r²SCAN + a Boltzmann size-effect model gives δ′-LiAl3 [Pm-3m, cubic] ((110) single crystal, transport along [001], fully diffuse surface scattering (p = 0)) (remark: not checked against measurements; its bulk resistivity comes from a calculation that missed its lab check) an electrical resistivity as a 5 nm thin film at 295 K of 13.0 μΩ·cm, an electrical resistivity as a 10 nm thin film at 295 K of 9.01 μΩ·cm and an electrical resistivity as a 20 nm thin film at 295 K of 6.77 μΩ·cm.
r²SCAN + a Boltzmann size-effect model gives C15 Al2Sc [Fd-3m] ((111) top surface, current along [10-1], single crystal with fully diffuse surfaces) (remark: not checked against measurements; its bulk resistivity comes from a calculation that missed its lab check) an electrical resistivity as a 5 nm thin film at 295 K of 28.9 μΩ·cm, an electrical resistivity as a 10 nm thin film at 295 K of 22.5 μΩ·cm and an electrical resistivity as a 20 nm thin film at 295 K of 19.1 μΩ·cm.